{"formula": "Ag2GeTe3", "sg": "Imm2", "lab value": "Ag2GeTe3 (phase not stated): band gap 0.25 eV (existence of the compound disputed)", "xc": "r2SCAN+rVV10", "calculated band gap [eV]": 0.00}
{"formula": "Cu2HgSiSe3S", "sg": "Cm", "xc": "r2SCAN meta-GGA", "formation energy [eV/atom]": -0.39}
{"formula": "Ca2Ir3O8", "sg": "R-3m", "xc": "r2SCAN meta-GGA", "formation energy [eV/atom]": -1.62}
{"formula": "(130)-oriented Ti3ZnN surface", "sg": "Cmcm", "xc": "r2SCAN+rVV10", "work function [eV]": 4.03}